First-principles data

Calculations on thermal ALD of Ru on Ru(0001) using Ru(PF3)5 and N2O (doses: 10 Pa for 2 s then 100 Pa for 10 s, with 5 s purges) with a mean-field microkinetic model on rev-vdW-DF2 (worse than guessing on published processes) (remark: this model missed its lab check; no growth of Ru, with solid RuO2 favoured; that may be false, as this functional puts deposition too far uphill) yield a net GPC (Ru, 200 °C) of 0.00 atoms/nm², a net GPC (Ru, 300 °C) of 0.010 atoms/nm² and a net GPC (Ru, 400 °C) of 0.024 atoms/nm². Calculations on interstitial Zn in ordered PbZr0.5Ti0.5O3 in R3m with DD-RSH-CAM (remark: a lower state may be missing; this method missed its lab check on levels) yield a ZPL for capture of a valence-band hole (initial charge state +1) of 3.16 eV, a relaxation energy for hole capture in charge state +1 of 1.01 eV, a mean phonon energy ħω for hole capture at q = +1 of 77 meV, a classical activation barrier to radiationless hole capture at a centre of charge +1 of 1.14 eV, an emission peak energy for radiative hole capture in charge state +1 of 2.15 eV and a luminescence band width at room temperature for capture of a hole by the defect with charge +1 of 0.69 eV. Calculations on a Tc-on-Ga substitution in IGZO (InGaZnO4) in P2/m (Ga and Zn ordered in rows, charge +3, spin 1/2, about Cs symmetry, nucleus: In with 6 O at 2.11 to 2.37 Å, 3.7 Å from the atom with the most spin, mean of 2 alike) with PBEsol on HSE06 geometries yield an atomic spin population (Voronoi partitioning) of 0.002 electrons. With ωB97M-V with measured sublimation enthalpies, we obtain for the reaction Ir(CH2CHCHCH2)Cp(g) + 9 HCOOH(g) → Ir(s) + 18 CO(g) + 29/2 H2(g) (remark: this method missed its lab check) a ΔH_rxn(298 K) of 12.80 eV. Calculations on the surface reaction MoO2Br_ads → MoOBr_ads + O_ads on single-crystal Mo(321) with rev-vdW-DF2 (remark: this method puts whole depositions too far uphill) yield a reaction energy at infinite separation of the adsorbed species of -0.38 eV. Calculations on perovskite BaTiO3 with 5 Sn for Ti in 8 formula units (one quasi-random cell, stress-free, space group Amm2, pseudocubic axes a ≤ b ≤ c) with LDA (remark: not checked against measurements; includes local shifts around the defects) yield a mean Ti polar displacement along the a axis of 0.000 Å, a mean polar displacement Δ_Ti along b of 0.083 Å, an average polar displacement of Ti along c of 0.083 Å and an ionic polarization calculated from formal charges of 7.2 μC cm⁻². With r2SCAN on r2SCAN+rVV10 geometries, we obtain for a surface O atom (bonded to 6 La; 2.1 Å below the surface's top heavy atom; one of 9 alike) of bare hexagonal La2O3(0001) (remark: a little less sure, as it converged slowly) an atoms-in-molecules (AIM) charge on O with the core vacancy present and its charge counted of -0.87 e. With optB88-vdW//r2SCAN+rVV10, we obtain for the reaction C4H9* + H2O → C4H10 + OH* at a full inhibitor layer of butanethiol (bound by BuSH → C4H9* + S* + ½ H2; 2.7 per nm²) on W (110), bare (1.48 nm² of surface per supercell) (remark: r2SCAN+rVV10 missed its lab check on layers' densities and losses) a transition-state energy relative to the separated reactants of 0.25 eV, a reaction energy before product desorption, relative to the separated reactants of -1.25 eV, an energy of the separated products relative to the separated reactants of -0.67 eV, a ΔE, separated reactants → separated products, annealed surface of -0.89 eV and a by-product desorption energy of 0.58 eV. With transition-state theory on r2SCAN+rVV10, we obtain for the reaction O-H* + GaCl3 → O-GaCl2* + HCl on amorphous Al2O3 with 7.2 OH per nm² (1.11 nm² cell, gas at 10 Pa) (remark: this method missed its lab check on sticking probabilities; includes a surface proton's move; one patch of a glass that a learned potential made; other bonds change too; the saddle covers only part of the step; the slab has a lower form; with estimated vibrations) an Arrhenius activation energy of the surface reaction starting from the adsorbed state at 250 °C of 1.29 eV, a log10 of the frequency factor for reaction of the adsorbed molecule in s⁻¹ at 250 °C of 11.8 and a decadic logarithm of the rate coefficient in s⁻¹ for reaction out of the adsorbed state at 250 °C of -0.6. Calculations on O trapped at a vacancy of Au in AuAl2 in Fm-3m (O next to 3 Al, including the vacancy's formation, O taken from H2O with release of H2, removed Au referred to the pure element) with r2SCAN+rVV10 on rescaled r2SCAN geometries (remark: not checked against measurements) yield a dissolution energy neglecting zero-point vibrations of 1.61 eV and a ΔE_sol (with r2SCAN ZPE correction) of 1.38 eV. With LAK on r2SCAN geometries, we obtain for an O atom (bonded to 1 In, 1 Ga and 1 Zn; 3.21 Å from the defect) at an O vacancy holding one H (charge -1; as H on metal; the missing O was bonded to 2 Ga and 1 Zn; nearest metals Ga at 1.8 Å, Zn at 1.9 Å, Ga at 2.7 Å, Ga at 3.1 Å and Ga at 3.4 Å) in a-In–Ga–Zn–O with cation ratio In:Ga:Zn = 1:1:4 (remark: such values missed their lab check; a learned potential made the glass; it may ionize in a larger cell; metals trap two of the electrons, and in HSE06 such forms are almost never as stable as charge +1) a NQCC C_Q for ¹⁷O of 4.99 MHz. With LAK + Boltzmann transport with a constant mean free path, we obtain for Be2 Zr1 in P6/mmm (cell and coordinates from the r²SCAN meta-GGA) (remark: not checked against measurements; the lattice has imaginary phonons at 295 K in one or more functionals) a Δρ⊥/ρ0 (orbital, averaged over three axes, Bλ = 100 T·nm) of 0.27 %, a Δρ⊥/ρ0 (orbital, averaged over three axes, Bλ = 1000 T·nm) of 12 %, a three-axis-averaged longitudinal orbital magnetoresistance at Bλ = 100 T·nm of 0.10 % and a three-axis-averaged longitudinal orbital magnetoresistance at Bλ = 1000 T·nm of 4.0 %. Calculations on interstitial F in wurtzite GaN in P63mc (charge 0, spin 1/2, about Cs symmetry, nucleus: Ga with 4 N at 1.96 to 1.97 Å, 2.63 Å from the atom with the most spin) with PBEsol on HSE06 geometries (remark: this charge is never the stable one) yield a nuclear quadrupole coupling constant (NQCC) of gallium-69 of 3.74 MHz and an atomic spin population (Voronoi partitioning) of 0.001 electrons. With scalar-relativistic r2SCAN, we obtain for the Na + Si system (two neutral atoms in free space) (lowest electronic state found, unrestricted calculation) a net number of unpaired electrons at 1.4 Å of 3, a net number of unpaired electrons at 1.5 Å of 3, a net number of unpaired electrons at 1.6 Å of 3, a net number of unpaired electrons at 1.8 Å of 3, a net number of unpaired electrons at 2 Å of 3 and a net number of unpaired electrons at 2.2 Å of 3. Calculations on Cl bound to the Al vacancy in Al3 Ru2 in I4/mmm (lowest-energy Al site, Cl coordinated by 4 Ru and 5 Al) with r²SCAN yield a nearest Cl–Ru separation of 2.33 Å, a nearest Cl–Al separation of 2.70 Å and a Cl–vacancy distance (vacancy on the nearest ideal Al site) of 0.25 Å. With RPBE on r2SCAN+rVV10 geometries, we obtain for Pt single atom on defective free-standing 1H-MoS2 monolayer with one missing Mo atom (remark: not checked against measurements; leaving the opening costs more) a barrier to cross the sheet from its most stable binding site of 0.59 eV.